Simulation summary

LAK predicts that PdPtRuSi₃ [P4mm, tetragonal] has a density of states within about 0.2 eV of the Fermi energy of 0.353 states/eV per atom. DFT (PBEsol) gives Cu₄ReSeTe₃ [Cm, monoclinic] (same cell size and shape as Cu₄MnTe₃Se) a net magnetization of 0.08 μB/atom. MS0 predicts that CdGaAlSe3Te [P1] has a heat of formation of -0.67 eV/atom. DFT (PBEsol) gives PbPt₂Y [P6₃/mmc, hexagonal] a mean atomic volume of 20.5 A^3/atom.